antipolar orthorhombic HfO2 (Pbca) with 3.12 cat.% Y, 3.12 cat.% Gd and charge-compensating oxygen vacancies (1.56% of O sites) (fully relaxed, single Hf30YGdO63 SQS) was studied in r2SCAN+rVV10, where its volume per cation site equals 33.29 Å³.
Cr on Zr's site in monoclinic ZrO2 (P21/c) (in its lowest form at each charge) was studied in DD-r2SCAN (remark: the supercell may bias an open shell's anisotropy; not checked against measurements), where its slope of the formation energy with tensile biaxial strain in the (001) plane (charge -2, Fermi level at the valence band top) equals -148 meV/% and its slope of the formation energy with tensile strain under uniaxial stress along [100] (charge -2, Fermi level at the valence band top) equals -79 meV/%.
Within HISS, near-interface oxygen vacancy in a-Al2O3/a-In3GaZn2O8 (a-Al2O3 side, 4.2 Å from interface 2, site with 3 Al nearest neighbors) (remark: one site in one model; one charge is only metastable; the same calculation in HSE06 missed its lab check) is found to have a transition level above valence band of amorphous In3GaZn2O8 (+1/0) of 3.90 eV.
Within PBE0-D3(BJ)//ωB97X-D3(BJ), gaseous ZrF(NMe2)2 (name: bis(dimethylamido)fluorozirconium) (remark: not checked against measurements) is found to have a vertical ionization energy of 5.92 eV, an adiabatic ionization energy of 5.83 eV, a vertical electron affinity of 0.15 eV, an adiabatic electron affinity of 0.22 eV and an anion vertical detachment energy of 0.22 eV.
The etch step *AlH + *H → AlH2(g) (the Al is an adatom, and takes H from the terrace) on (111) surface of aluminum carrying 0.9 H per nm² on the terrace (surface unit cell of 1.10 nm²) was studied in r2SCAN+rVV10 (remark: the saddle may be that of another motion), where its zero-point correction to the activation barrier (from the start of the path) equals -0.02 eV.
Within RPBE//rev-vdW-DF2, the reaction Co(iPr-amd)2* → Co(CH3CH(CH3)NC(CH2)NCH(CH3)CH3)(iPr-amd)* + H* on Si-terminated CoSi2(111) precovered with 5.4 Cl per nm² (1.49 nm² cell, iPr-amd: N,N'-diisopropylacetamidinate) (remark: the clean surface was searched harder than the layer; may be bound too weakly, as this method favours another spin; it binds differently on the clean surface) is found to have an energy of the transition state less that on the clean surface, both relative to the gas of -0.32 eV.
Within ωB97M-V//ωB97X-D3(BJ), dissociative electron attachment to gas-phase AlFCl yielding F⁻ and AlCl (remark: not checked against measurements) is found to have a thermochemical threshold energy at 0 K of 1.09 eV.
Within optB86b-vdW on r2SCAN geometries, Nb on Si's site in TiSi2 (Fddd) (rich limits set by the pure elements or spontaneous vacancies, ignoring other compounds) (remark: not checked against measurements) is found to have a solution energy (Ti-rich, Nb from bulk Nb) of 0.63 eV and a solution energy (Si-rich, Nb from bulk Nb) of 1.46 eV.
Within transition-state theory on r2SCAN+rVV10 (no better than guessing on published processes), the initial uptake of tricarbonyl(trimethylenemethane)ruthenium after the inhibitor bis(dimethylamino)dimethylsilane (100 Pa; a full layer wherever it stays) on pristine Ru(0001) compared to a-HfO2 with a surface OH density of 6.7 per nm² (under 10 Pa of precursor) (remark: this method missed its lab check on sticking probabilities; first steps on ideal surfaces, not a film's selectivity; one patch of a glass that a learned potential made; this approach missed its lab check on selectivity; uptake on HfO2 may be too high; uptake on Ru(0001) may be too high) is found to have a log10 of the uptake rate on Ru(0001) over that on HfO2 (150 °C) of 14.6, a log10 of the uptake rate on Ru(0001) over that on HfO2 (250 °C) of 11.7 and a log10 of the uptake rate on Ru(0001) over that on HfO2 (350 °C) of 9.7.
the gas-phase dissociative electron attachment e⁻ + MoCp(OMe) → Mo(OMe)⁻ + Cp was studied in B2GP-PLYP-D3(BJ)//ωB97X-D3(BJ) (remark: not checked against measurements), where its thermochemical threshold energy at 0 K equals 3.85 eV.
a near-interface Si dangling bond with three O neighbours in SiO2 on the polar 4H-SiC surfaces (4.6 Å into the amorphous SiO2 from interface 1, the Si face, (0001), of 4H-SiC against SiO2, total charge 0, reaction: Si-H + H′2 → Si-H′ + HH′) was studied in HSE06 + transition-state theory with a kT/h prefactor (remark: one path at one site in one model; this method missed its lab check), where its log10 of the zero-point-corrected forward rate per second (at 125 °C) equals -23.9, its log10 of the zero-point-corrected forward rate per second (at 400 °C) equals -8.6, its log10 of the zero-point-corrected reverse rate per second (at 125 °C) equals -23.7 and its log10 of the zero-point-corrected reverse rate per second (at 400 °C) equals -8.5.
A freestanding [110]-oriented nanowire, 1.95 nm in diameter, of Pt (platinum) (No. 225) (55 atoms/cell) was studied in PBEsol, where its density of states at the Fermi level equals 1.97 states/(eV atom).
The reaction O-H* + MoCp2H2 → O-MoH(C5H5)2* + H2 (MoCp2H2 = bis(cyclopentadienyl)dihydridomolybdenum) on Cu2O(100) with 5.6 bridging OH/nm² (model of native copper oxide) (1.43 nm² surface unit cell) was studied in optB88-vdW//r2SCAN+rVV10 (remark: r2SCAN+rVV10 missed its lab check on barriers; a higher saddle may lie on the way; an unconfirmed saddle), where its activation barrier (from the adsorbed state) equals 2.08 eV and its transition-state energy (relative to the separated reactants) equals 1.02 eV.
the gas-phase dissociative ionization e⁻ + TiCpBr3 → TiBr3 + Cp⁺ + 2 e⁻ was studied in ωB97M-V//ωB97X-D3(BJ) (remark: not checked against measurements), where its thermochemical threshold energy at 0 K equals 11.31 eV.
Within r²SCAN, a free-standing 0.61 nm diameter [110] nanowire of ZrN (Fm-3m) (8 atoms per repeat, as Zr4N4) (remark: magnetic here, unlike the bulk, perhaps spuriously) is found to have a density of states at the Fermi level of 0.239 states/(eV atom).
CH2CHCHCH(ads) → CHCHCHCH(ads) + H(ads) on TiN(100) with mixed N/Ti termination was studied in r2SCAN+rVV10//rev-vdW-DF2 (remark: the same calculation in rev-vdW-DF2 missed its lab check), where its activation barrier from the adsorbed reactant equals 1.42 eV.
Within PBEsol (partly with r2SCAN force constants) + T-matrix and Boltzmann transport, a Nb atom occupying a Ga lattice site in β-gallium(III) oxide (No. 12) (octahedrally coordinated Ga site, charge state +2, 1×10²⁰ defects per cm³, relaxation time approximation at 300 K, excluding scattering by free carriers) (remark: the same calculation in r2SCAN missed its lab check on dopants that give free carriers; the defect's scattering is probably a little low) is found to have a phonon frequency (below which 50% of the heat is carried) of 2.0 THz and a phonon mean free path (below which 50% of the heat is carried) of 74 nm.
Within HISS, a Rh atom occupying a Hf lattice site in monoclinic hafnia (No. 14) (total spin moment of 1 μB in the -4 charge state and 0 μB in the -5 charge state) (remark: one charge is never the lowest (negative U); the host also self-traps holes; such values missed their lab check) is found to have a vertical emission energy if radiative (hole capture at charge -5) of 4.83 eV.
Within r²SCAN, Si-doped wurtzite AlN with Si on 6.25% of cation sites and charge-compensating vacancies on 2.08% of cation sites ((0001) layer biaxially strained by +2%, one quasi-random Al44Si3N48 structure, one polar domain) (remark: not checked against measurements) is found to have an elastic constant C11 of 359 GPa, an elastic constant C12 of 104 GPa, an elastic constant C13 of 99 GPa, an elastic constant C33 of 317 GPa and an elastic constant C44 of 126 GPa.
a shorted capacitor of tetragonal (P4mm) PbTiO3 (001) between Pt(001) electrodes (17 cation planes thick, ending in PbO, fcc Pt strained to fit the film, single domain, with Ba in place of all the outermost cations at its top interface, polarized toward the top interface) was studied in TASK on r2SCAN+rVV10 geometries (remark: the same calculation in HSE06 missed its lab check; carriers spilled into the film in r2SCAN+rVV10, so barriers and fields reflect a pinned band edge, not the interface), where its electron barrier (interface that the polarization points away from) equals 1.43 eV, its electron barrier (interface that the polarization points toward) equals 0.00 eV, its hole barrier (interface that the polarization points away from) equals 1.07 eV and its hole barrier (interface that the polarization points toward) equals 2.50 eV.
The reaction Ti-O + H2O → Ti-OH + H-O of one molecule with one Ti-O bond in a-SrTiO3 (at one 1.76 Å bond chosen for a low-energy saddle point, where the Ti under attack has 5 O neighbours and the leaving O has 1 Ti and 2 Sr, its other bonds lying at 96° and 141° to this one) was studied in r2SCAN on r2SCAN+rVV10 geometries (remark: not checked against measurements; a learned potential made the glass; other bonds change too; the search is unsure in glasses with a metal), where its energy of the molecule beside the bond before it reacts (relative to the free gas and the empty glass) equals -0.39 eV.
Within r²SCAN, interstitial molecular O2 in amorphous indium zinc oxide (In:Zn = 1:3) (at a site beside a void where it rests at charge 0 as a triplet O2 molecule, with O bonded to Zn at 2.23 Å, and O bonded to In at 2.48 Å, Fermi level at the conduction band minimum, against O2 gas) (remark: a learned potential made the glass; not checked against measurements, and a related check on crystals missed; without dispersion; one site in one model) is found to have a formation energy (charge 0) of 1.31 eV and a formation energy (charge -1) of 0.45 eV.
Within r2SCAN+rVV10, the reaction [C2H5O]* + Mo(NtBu)2(NMe2)2 → NMe2* + [C2H5O]Mo(NtBu)2(NMe2) (Mo(NtBu)2(NMe2)2 = bis(tert-butylimido)bis(dimethylamido)molybdenum) at a full inhibitor layer of ethanol (bound by EtOH → C2H5O* + ½ H2; 6.7 per nm²), less one molecule per cell, on bare tungsten(110) (1.48 nm² surface unit cell) (remark: an inhibitor lifts off the surface, over an unknown barrier; an unconfirmed saddle; the reference layer relaxed to a lower form) is found to have a reacting Mo-O distance at the transition state of 1.98 Å, a reacting Mo-N distance at the transition state of 2.84 Å and a reacting N-W distance at the transition state of 2.88 Å.
The reaction Si(nPr)(OMe)3 → Si(nPr)(OMe)2* + OMe* (Si(nPr)(OMe)3 = trimethoxy(propyl)silane) on bare Mo(110) (1.12 nm² cell) was studied in rev-vdW-DF2//r2SCAN+rVV10 (remark: r2SCAN+rVV10 missed its lab check on barriers; a lower path may exist), where its transition-state energy (relative to the separated reactants) equals -1.93 eV and its largest barrier from a minimum on the path itself equals 0.05 eV.
Within r2SCAN-D4//ωB97X-D3(BJ), the process CH3CHF2(g) + e⁻ → CH3CHF(g) + F⁺(g) + 2e⁻ (parent molecule: 1,1-difluoroethane) is found to have a thermochemical threshold energy at 0 K of 22.53 eV.
one F atom replacing one O atom in amorphous In-Ga-Zn oxide (In:Ga:Zn atomic ratio 1:2:1) (O site, original bond lengths 1.86 Å (Ga), 2.06 Å (In), 2.16 Å (In)) was studied in HISS (remark: a learned potential made the glass; not checked against measurements; one site in one model; may include the glass's own relaxation; the ion has left its site, so it's more like an interstitial near a neutral vacancy), where its transition level below conduction band (+1/-1) equals 0.03 eV.
Within rev-vdW-DF2, star-C4 adsorbed on Ni-terminated δ-Ni2Si(100) (axes b < a < c) (star-C4: three bare carbon atoms around a fourth) (remark: the surface itself rearranges) is found to have a shortest bond from adsorbate C to surface Ni of 1.89 Å, a shortest bond from adsorbate C to surface Si of 1.83 Å and a longest C-C bond length within the adsorbate of 1.54 Å.
Within r2SCAN+rVV10, Mg-Hf co-doped wurtzite AlN with 16.7% Mg and 16.7% Hf on the cation sites ((0001) film, εxx = εyy = +1%, single SQS cell (Al32Mg8Hf8N48)) is found to have an effective coordination number of N of 3.8 and a mean bond length of N of 1.948 Å.
gaseous BMe2(NCO) (name: (isocyanato)dimethylborane) was studied in r2SCAN-D4//ωB97X-D3(BJ) (remark: not checked against measurements; the ion is at best metastable), where its adiabatic electron affinity equals -0.21 eV and its anion vertical detachment energy equals 1.27 eV.
Within LAK on r2SCAN geometries, an H atom (of a hydroxyl; nearest O at 0.980 and 2.10 Å; its O has Zn at 1.98 Å (which has 4 O), In at 2.20 Å (6 O), In at 2.46 Å (6 O)) at interstitial H (charge +1; as a hydroxyl; nearest metals Zn at 2.4 Å, In at 2.7 Å, In at 2.9 Å, Zn at 2.9 Å and In at 2.9 Å) in amorphous InGaZnO4 (remark: such values missed their lab check, which had only other elements; a learned potential made the glass; includes a lasting rearrangement of the glass) is found to have a quadrupole coupling C_Q of ²H of 0.252 MHz and a field-gradient asymmetry η of 0.01.
The reaction O-Zr(NMe2)3* + H → O-Zr(NMe2)2* + HNMe2 (ligand's removal by a hydrogen atom; following O-H* + Zr(NMe2)4 → O-Zr(NMe2)3* + HNMe2; the grafted Zr is bonded to one O and one OH of the surface) on alpha-cristobalite SiO2 (101) surface, single silanol coverage 4.9 /nm² (surface cell area 1.63 nm²) was studied in transition-state theory on rev-vdW-DF2//r2SCAN+rVV10 (remark: not checked against measurements; a lower path may exist; an electron probably moves on adsorption; the surface has already gained unpaired spins), where its log10 of the rate constant of crossing the barrier in s⁻¹ (from the adsorbed state, 100 °C) equals 9.7, its log10 of the rate constant of crossing the barrier in s⁻¹ (from the adsorbed state, 200 °C) equals 10.4, its log10 of the rate constant of crossing the barrier in s⁻¹ (from the adsorbed state, 300 °C) equals 10.8 and its log10 of the rate constant of crossing the barrier in s⁻¹ (from the adsorbed state, 400 °C) equals 11.1.
the gas-phase reaction GaMe2Br → GaMeBr + Me was studied in CCSD(T)//PBE0-D3(BJ) (remark: not checked against measurements), where its bond dissociation enthalpy at 298 K equals 314.3 kJ/mol.